DFT results

## the gas-phase dissociation BF(OH2)⁺ → BF + H2O⁺
ωB97M-V//ωB97X-D3(BJ) results
remark: not checked against measurements
dissociation energy D_0: 4.44 eV

## the gas-phase dissociation GaH(NH2)⁻ → GaH + NH2⁻
ωB97M-V//ωB97X-D3(BJ) results
remark: not checked against measurements
dissociation energy D_0: 2.66 eV

## gas-phase dissociation NEtMe⁺ (rearranged) → CH3NCHCH3⁺ + H, parent molecule: ethylmethylaminyl radical
ωB97M-V//ωB97X-D3(BJ) results
remark: not checked against measurements
dissociation energy D_0: 4.75 eV

## gas-phase dissociation AlCl2(dmp)⁺ → AlCl(dmp)⁺ + Cl, dmp: 3-dimethylaminopropyl
ωB97M-V//ωB97X-D3(BJ) results
remark: not checked against measurements
dissociation energy D_0: 2.28 eV

## the gas-phase dissociation SiHCl2I⁺ → SiCl2I + H⁺
ωB97M-V//ωB97X-D3(BJ) results
remark: not checked against measurements
dissociation energy D_0: 7.56 eV

## gas-phase dissociation ZrCl3(NEtMe)⁺ → ZrCl3 + NEtMe⁺ (rearranged)
ωB97M-V//ωB97X-D3(BJ) results
remark: not checked against measurements
dissociation energy D_0: 0.57 eV

## gas-phase reaction FeS⁻ → Fe⁻ + S
ωB97M-V//ωB97X-D3(BJ) results
remark: not checked against measurements; a ground state's spin is unsure
dissociation energy D_0: 4.69 eV

## gas-phase dissociation SeEtF⁻ → SeF + C2H5⁻
ωB97M-V//ωB97X-D3(BJ) results
remark: not checked against measurements
dissociation energy D_0: 3.76 eV

## gas-phase Cl-loss channel [TiCl2I]⁺ → [TiClI]⁺ + Cl
ωB97M-V//ωB97X-D3(BJ) results
remark: not checked against measurements; unsure, as CCSD(T) disagrees
dissociation energy D_0: 3.41 eV

## gas-phase dissociation Pd(allyl)2⁻ → Pd(allyl)⁻ (rearranged) + allyl
ωB97M-V//ωB97X-D3(BJ) results
remark: not checked against measurements; the ion is at best metastable
dissociation energy D_0: 2.01 eV

## the gas-phase dissociation Ge(vinyl)⁻ → Ge⁻ + C2H3
ωB97M-V//ωB97X-D3(BJ) results
remark: not checked against measurements
dissociation energy D_0: 2.83 eV

## gas-phase fragmentation of precursor ion SnF2(NH2)2⁺ to product ion SnF2(NH2)⁺ and neutral NH2
ωB97M-V//ωB97X-D3(BJ) results
remark: not checked against measurements; a structure keeps a stray imaginary mode
dissociation energy D_0: 2.18 eV

## RuHCl⁻(g) → RuH⁻(g) + Cl(g)
ωB97M-V//ωB97X-D3(BJ) results
remark: not checked against measurements; spin-contaminated
dissociation energy D_0: 5.15 eV

## reaction CFClI⁺(g) → CClI(g) + F⁺(g)
ωB97M-V//ωB97X-D3(BJ) results
remark: not checked against measurements
dissociation energy D_0: 13.89 eV

## NiOCl⁻(g) → NiCl⁻(g) + O(g)
ωB97M-V//ωB97X-D3(BJ) results
remark: not checked against measurements; unsure, as CCSD(T) disagrees; a ground state's spin is unsure
dissociation energy D_0: 5.22 eV

## gas-phase reaction SbBr⁻ → Sb⁻ + Br
ωB97M-V//ωB97X-D3(BJ) results
remark: not checked against measurements
dissociation energy D_0: 3.13 eV